First-principles data

When an O atom (bonded to 3 In and 1 Ga; 3.80 Å from the defect) at interstitial H (charge +1; as a hydroxyl; nearest metals Zn at 2.4 Å, Ga at 2.5 Å, Ga at 2.5 Å, In at 2.6 Å and In at 3.0 Å) in amorphous InGaZnO4 of low density (5.53 g/cm³) is calculated with DFT-r2SCAN (remark: not checked against measurements; a learned potential made the glass; without the cell's charged background, about 0.2 eV higher per unit of positive charge; with the core hole its sign may differ), the initial-state O 1s binding-energy shift (relative to its element's mean in the defect-free film) is -0.15 eV and the initial-state O 1s binding-energy shift (relative to the same atom without the defect) is 0.02 eV.